DFT results

a switching path (energies and Berry phases in r2SCAN) gives Mg4Mo6O15 (Fmm2) a theoretical polarization switching field of 91.2 MV/cm.

a switching path (energies and Berry phases in r2SCAN) gives gamma-Sr₃WO₆ a theoretical polarization switching field of 111.3 MV/cm.